Calculated properties

* RuSi (Pm-3m), V migration by the vacancy mechanism, on Si's site, paired with a vacancy of Si: optB86b-vdW on r2SCAN geometries (remark: not checked against measurements; activation energies built on it missed their lab check) highest saddle-point energy for solute jumps, relative to the most stable solute–vacancy pair 3.67 eV